Simulation summary

Ru(EtCp)2 adsorbed on bare NiSi(010), in the setting Pnma, whose b is the shortest axis, molecularly adsorbed at 0.44 per nm² | r2SCAN+rVV10 (remark: partly dissociated, with a bond stretched by over 18%; the thin slab distorts; the surface is metastable, as it has a lower form) | largest Δd(C-H) on adsorption: 0.067 Å